Simulation summary

Compound & Symmetry & System & Method & Remark & Highest zone-center phonon frequency [cm-1] & experiment \\
\hline
WC-type NNb & - & under uniaxial strain of -2% in the [11$\bar{2}$0] direction & r2SCAN & without LO-TO splitting & 542 & - \\
Pt$_2$S$_2$Se$_4$Ti & P3m1 & pressurized to 1 GPa & r2SCAN+D3(BJ) & without LO-TO splitting & 332 & - \\
TiAgZn & P-6m2 & on the lattice of HfAgZn & PBEsol & without LO-TO splitting & 187 & - \\
ordered In$_{0.6}$Ga$_{0.4}$P & Imm2 & - & r2SCAN & without LO-TO splitting & 366 & - \\
Rh2Al3 & P-3m1 & on the lattice of Pt2Al3 & r2SCAN & without LO-TO splitting & 322 & - \\
BaSe2S & Cc & - & PBEsol & without LO-TO splitting & 320 & - \\
Mg$_2$O$_6$SrTe & R$\bar{3}$ & - & PBEsol & without LO-TO splitting & 720 & - \\
Ca$_3$Se$_2$Te & P$\bar{3}$m1 & pressurized to 1 GPa & PET-OMAD-S (machine-learned potential) & without LO-TO splitting & 251 & - \\
BeHg3S2Se2 & Fmm2 & +2% biaxial strain in the (001) plane, other dimensions held & HSE06 & without LO-TO splitting & 494 & - \\
AlCLa$_3$ & Pm$\bar{3}$m & - & PBEsol & without LO-TO splitting & 138 & - \\
CoCrF$_6$ & R$\bar{3}$ & at the lattice parameters of CoWF$_6$ & PBEsol & without LO-TO splitting & 506 & - \\
beta-Ga$_2$O$_3$ & - & ε$_{biax}$ = +1.5% in the (010) plane & r2SCAN & without LO-TO splitting & 735 & unstrained Ga2O3 (β, C2/m): highest zone-centre phonon 766.7 cm⁻¹ (298 K, Ag(10), highest Raman-active mode) \\
Cd$_2$MgSeTe$_2$ & Imm2 & - & PBEsol & without LO-TO splitting & 262 & - \\
BaClPtSr & P2$_1$/m & - & PBEsol & without LO-TO splitting & 137 & - \\
Ta$_2$TiW$_2$ & C2/m & - & HSE06 & without LO-TO splitting & 221 & - \\
LiAu2BiCl6 & R-3 & - & r2SCAN+D4 & without LO-TO splitting & 258 & - \\